Computed values

Task: estimate the r2SCAN+rVV10 result for a free-standing (100) slab of polar orthorhombic (Pca21) Hf0.5Zr0.5O2 with 6 cation layers (polar axis c, Hf and Zr in alternate planes, 1×2 cell, bare, doped with 1 Si for Hf per 51 Å² cell, dopants in the middle layers) (remark: not checked against measurements; includes the doped film's leaving its phase).
Answer: mean effective coordination number of Si 4.0, mean bond length of Si 1.663 Å, mean Bader charge of Si 3.20 e and mean change in the bond vectors far from the dopants 0.37 Å